WAlO4 [C2/m] was studied in HSE06, where its average distance from Al to its 6 nearest neighbors equals 1.902 Å.
GaAlIn2As4 [P2/m] was studied in r2SCAN, where its average distance from Al to its 6 nearest neighbors equals 2.686 Å and its average distance from In to its 6 nearest neighbors equals 2.818 Å.